Formula	System	Theory	Remark	Result
the reaction Hf(NH3)Cl* → Hf(HCl)(NH2)* on Hf/N-terminated HfN(100)	-	harmonic transition-state theory on r2SCAN+rVV10//rev-vdW-DF2	the same calculation in rev-vdW-DF2 missed its lab check on barriers; the path's real top is probably higher; probably too high; only an estimate, as no saddle converged; a reactant or product has no intact minimum	decadic logarithm of the forward rate coefficient in s⁻¹ at 200 °C -4.7; decadic logarithm of the forward rate coefficient in s⁻¹ at 300 °C -1.6; decadic logarithm of the forward rate coefficient in s⁻¹ at 400 °C 0.6
Mo(110), with half a layer of O in threefold hollows (2×1)	band of the symmetric N-H stretch of weakly hydrogen-bonded NH2 bonded to two Mo (one mode per cell) at the reacting site after the step NH3 → NH2* + H* (NH3 dissociates at a bond to H), 1.1 nm² cell	rev-vdW-DF2	the product may have lower forms	mean bond length ⟨r⟩ of the stretching bonds 1.030 Å
addition reaction MoOCl3 + HI → Mo(OH)Cl3I in the gas phase	-	PBE0-D3(BJ)//ωB97X-D3(BJ)	not checked against measurements	enthalpy of reaction at 298 K -12.4 kJ/mol
amorphous indium gallium zinc oxide with an atomic ratio of In:Ga:Zn = 2:1:2	O atom (bonded to 2 In and 2 Ga; 2.47 Å from the defect) at an O vacancy with one H 3.5 Å away (charge -1; as H on metal; the missing O was bonded to 2 In and 1 Zn; the metals nearest to the vacant site are In at 1.6 Å, Zn at 1.7 Å, Zn at 1.8 Å, In at 3.6 Å and Zn at 4.0 Å)	LAK on r2SCAN geometries	such values missed their lab check; a learned potential made the glass; metals trap two of the electrons, and in HSE06 such forms are almost never as stable as charge +1	¹⁷O NMR quadrupolar coupling parameter C_Q 2.87 MHz